formula & symmetry & method & volume-specific absorption cross-section σ$_{abs}$/V of a small sphere in H₂O (400–700 nm) [μm²/μm³] & volume-specific absorption cross-section σ$_{abs}$/V of a small sphere in H₂O (700–1350 nm) [μm²/μm³] \\
\hline
Y$_5$Au$_4$Al & P4/mmm, no. 123 & r²SCAN & 24 & 7.2 \\
Ba3Pd7Au2 & R-3m & r²SCAN & 15 & 3.3 \\
Sr$_2$Cu$_6$GaAl & R$\bar{3}$m, no. 166 & r²SCAN & 30 & 4.5 \\
A15 Nb3Pt & Pm-3n & r²SCAN & 9.3 & 2.9 \\
Y$_2$Ir$_3$CuP$_4$ & P$\bar{4}$m2, no. 115 & r²SCAN & 16 & 7.8 \\
Ag$_2$ZnGa & Imm2, no. 44 & r²SCAN & 11 & 3.2 \\
Ba$_2$Pd$_2$Au$_{15}$ & R$\bar{3}$m, no. 166 & r²SCAN & 23 & 5.9 \\
TaFeGa & Imma, no. 74 & r²SCAN & 14 & 5.0 \\
Sc$_6$Ni$_2$Sn & Immm, no. 71 & r²SCAN & 17 & 5.4 \\
Sr$_3$In$_5$ & Cmcm, no. 63 & r²SCAN & 14 & 4.1 \\
LaRhPdGa$_2$ & P4/nmm, no. 129 & r²SCAN & 21 & 5.0 \\
BaLaCu$_2$As$_2$ & P$\bar{3}$m1, no. 164 & r²SCAN & 14 & 2.0 \\
PdCuIn$_4$ & I422, no. 97 & r²SCAN & 12 & 2.7 \\
RhPt$_3$Sb$_4$ & P2/m, no. 10 & r²SCAN & 22 & 4.1 \\
Y$_4$BiSb$_2$As & P2/m, no. 10 & r²SCAN+rVV10 & 12 & 4.6 \\
Pd$_8$Cu$_2$Ga & C2/m, no. 12 & r²SCAN & 17 & 3.8 \\